ZnO (zinc(II) oxide) (F-43m) by PBE => length of lattice vector a 4.628 Å; vs lab value: a = 4.47 Å (zinc-blende)